First-principles data

Ag$_5$Ti$_2$ (I4/mmm), (110) facet, 10.2 Å thick | r2SCAN | surface energy: 1.45 J/m2
MoTa$_2$N$_3$ (P$\bar{6}$2m), (10$\bar{1}$1) facet, 9.7 Å thick | r²SCAN+SOC | surface energy: 2.07 J/m2
AlGaTi$_4$N$_2$ (P$\bar{6}$m2), (11$\bar{2}$0) facet, 4.5 Å thick | LDA (remark: doubtful: it includes the strain energy of another functional's geometry) | surface energy: 2.61 J/m2
Sc6Se5S (C2/m), (010) surface, 5.7 Å film | r²SCAN+D3(BJ) | surface energy: 1.11 J/m2
Au$_3$Hf$_2$ (P4/nmm), (100) facet, 7.0 Å thick | PBEsol | surface energy: 2.12 J/m2
La2IrRhB2N2 (P-4m2), (001) surface, 7.5 Å film | PET-OMAD-S (machine-learned potential) | surface energy: 0.65 J/m2
In3Al2P5 (Cm), (010) surface, 8.1 Å film | r2SCAN | surface energy: 0.81 J/m2
Al$_2$InB$_2$As$_5$ (R3m), (11$\bar{2}$0) facet, 7.6 Å thick | HSE06 (remark: doubtful: it includes the strain energy of another functional's geometry) | surface energy: 0.41 J/m2
CuBiS2 (R-3m), (11-20) surface, 10.4 Å film | r²SCAN+rVV10 (remark: doubtful: it includes the strain energy of another functional's geometry) | surface energy: 0.46 J/m2
Cr2As (P4/nmm), (001) surface, 12.4 Å film | PET-OMat-S (machine-learned potential) | surface energy: 1.01 J/m2
Al$_4$ScY$_3$ (P4/mmm), (110) facet, 4.9 Å thick | HSEsol (remark: doubtful: it includes the strain energy of another functional's geometry) | surface energy: 1.26 J/m2
alpha-calcium fluoride, (311) facet, 9.8 Å thick | LDA (remark: doubtful: it includes the strain energy of another functional's geometry) | surface energy: 1.06 J/m2; vs experiment: CaF2 (Fm-3m): surface energy = 0.45 J/m² (298 K)
NiBa$_2$P (R3m), (11$\bar{2}$0) facet, 4.1 Å thick | PET-OMat-S (machine-learned potential) | surface energy: 0.41 J/m2
ZrMgN$_2$ (I4$_1$/amd), (110) facet, 14.1 Å thick | LDA (remark: doubtful: it includes the strain energy of another functional's geometry) | surface energy: 2.83 J/m2
NbRuO$_4$ (I4$_1$md), (110) facet, 7.2 Å thick | SevenNet-l3i5 (machine-learned potential) | surface energy: 1.04 J/m2
ZnBeSe$_2$ (Pmn2$_1$), (100) facet, 9.5 Å thick | HSEsol (remark: doubtful: it includes the strain energy of another functional's geometry) | surface energy: 0.48 J/m2
AgZn2GaS4 (I-42m), (100) surface, 5.5 Å film | r²SCAN+D4 (remark: doubtful: it includes the strain energy of another functional's geometry) | surface energy: 0.87 J/m2
IrRu$_4$ (R$\bar{3}$m), (10$\bar{1}$1) facet, 6.9 Å thick | PET-MAD-S 1.6 (machine-learned potential) | surface energy: 3.03 J/m2
SrIr4In6 (I-42m), (001) surface, 15.0 Å film | PET-OMat-S (machine-learned potential) | surface energy: 1.14 J/m2
PdNbTiHf (P4mm), (110) facet, 4.6 Å thick | HSE06 (remark: doubtful: it includes the strain energy of another functional's geometry) | surface energy: 1.89 J/m2
CuSbSe (Pmn2$_1$), (100) facet, 9.6 Å thick | PET-MAD-S 1.6 (machine-learned potential) | surface energy: 0.42 J/m2
PtCaGe (P$\bar{6}$2m), (10$\bar{1}$0) facet, 18.2 Å thick | PET-OMat-S (machine-learned potential) | surface energy: 0.86 J/m2
PdFeP (P4/nmm), (100) facet, 7.2 Å thick | SevenNet-l3i5 (machine-learned potential) | surface energy: 1.54 J/m2
Mo$_3$W$_2$Nb (Cmmm), (010) facet, 4.7 Å thick | HSE06 (remark: doubtful: it includes the strain energy of another functional's geometry) | surface energy: 4.45 J/m2
K2Na2HgAs2 (R-3m), (11-20) surface, 13.3 Å film | MS0 (remark: doubtful: it includes the strain energy of another functional's geometry) | surface energy: 0.28 J/m2
V2Ru (Cmcm), (001) surface, 6.3 Å film | r2SCAN | surface energy: 2.98 J/m2
Cu$_2$Mg (P6$_3$/mmc), (10$\bar{1}$0) facet, 12.8 Å thick | r2SCAN | surface energy: 1.30 J/m2
SnBa$_4$P (P4/mmm), (101) facet, 18.2 Å thick | r²SCAN+SOC (remark: doubtful: it includes the strain energy of another functional's geometry) | surface energy: 0.36 J/m2
YCo4Sn6 (I-42m), (001) surface, 9.3 Å film | r2SCAN | surface energy: 1.04 J/m2
ZnPt$_2$MgSr (I$\bar{4}$m2), (100) facet, 8.3 Å thick | PET-MAD-S 1.6 (machine-learned potential) | surface energy: 1.09 J/m2
Ta$_2$AlScO$_8$ (Cmmm), (100) facet, 9.7 Å thick | SOGGA (remark: doubtful: it includes the strain energy of another functional's geometry) | surface energy: 2.39 J/m2
Ga$_2$In$_2$P$_3$As (P3m1), (11$\bar{2}$0) facet, 8.0 Å thick | PBEsol | surface energy: 0.54 J/m2